Simulation summary

- a free-standing (001) film of 6 cation layers cut from polar orthorhombic (Pca21) ZrO2, polar axis c, 1×2 cell, with 2 × (OH⁻ added on the positive face and H⁺ added on the negative face), doped with 1 Nb for Zr and 1 N for O per 53 Å² cell, dopants in the outermost cation layer at the polarization's negative face: r²SCAN+rVV10 (remark: not checked against measurements) shortest Nb–N distance 3.89 Å, average bond vector change in regions remote from the dopants 0.00 Å